First-principles data

DFT-r2SCAN gives a film, in (001) orientation, of ZrSc2Mg2 (about 11 Å thick (on the ordered crystal's own axes), with Li for the outermost Mg) a work function of 2.74 eV. DFT-HSE06 predicts that the ordered Hf0.8Zr0.2Co(1 1 0) surface in P4/mmm, #123 (4.4 Å film) (remark: doubtful: it includes the strain energy of another functional's geometry) has a surface energy of 2.29 J/m2. DFT-PBEsol predicts that InHgTlBr6 in P312, #149 has a formation energy of -0.83 eV/atom. DFT-HSE06 gives Ta2MnF12 in P-1, #2 (remark: doubtful: it includes the strain energy of another functional's geometry) a formation energy of -3.30 eV/atom. DFT-PBEsol predicts that a Ba substitutional on Cs in elpasolite CeNaCs2Cl6 (1 in 8) has a net spin moment of the cell of 5 μB and a largest spin moment on one atom of 1.168 μB. HSE06+D3(BJ) gives a Bi substitutional on W (next to 6 Se) in WTaSSe3 in P3m1, #156 (1 in 6) a substitution energy of 4.75 eV. PET-OMAD-S (machine-learned potential) predicts that In7P6As in R3m, #160 has a shear modulus (Hill average) of 30.49 GPa, a Young's modulus (Hill average) of 78.80 GPa, an elastic constant C11 of 111.2 GPa, an elastic constant C12 of 42.69 GPa, an elastic constant C13 of 35.62 GPa and an elastic constant C33 of 118.2 GPa. DFT-HSE06 predicts that a neutral Zn vacancy (site 2 of 2) in CaAu6Zn6 in C2/m (26-atom cell, from the pure elements) (remark: doubtful: it includes the strain energy of another functional's geometry) has a formation energy of 0.82 eV. DFT-HSE06 gives the Nb6Ti2Zr(0 1 0) surface in C2/m, #12 (6.9 Å film) a work function of 4.64 eV. vdW-DF2 gives the GaAuHf4N2(11-20) surface in P-6m2, #187 (8.0 Å film) a work function of 3.92 eV. MVS predicts that a neutral Hg monovacancy in HgZrS2 in R-3m, #166 (28-atom cell) has a computed gap between filled and empty levels of 0.000 eV. DFT (LDA) predicts that Sc6Al2CN in I4/mmm has a density of states within about 0.4 eV of the Fermi level of 0.366 states/eV per atom. DFT-PBEsol predicts that an As substitutional on Sn in A15 SnTa3 (1 in 8) has a substitution energy of -0.46 eV. DFT-PBEsol gives ordered Si0.5Ge0.5O2 in C2221, #20 a volume of 14.6 Å³/atom. DFT-PBEsol predicts that a film, in (100) orientation, of ZrYAs (about 8 Å thick (on the ordered crystal's own axes), with Tb for the outermost Y) has a work function of 3.36 eV. DFT-HSE06 gives a neutral Mg monovacancy in MgCa3O4 in Pmmm, #47 (32-atom cell) a computed widest gap near the Fermi level of 4.794 eV, a computed gap between filled and empty levels of 0.189 eV, a net spin moment of the cell of 2 μB and a largest spin moment on one atom of 0.418 μB.